Within rev-vdW-DF2, PF(ads) on Rh(100) is found to have a smallest bond length between P of the adsorbate and Rh of the surface of 2.29 Å and a F–P bond length in the adsorbate of 1.60 Å.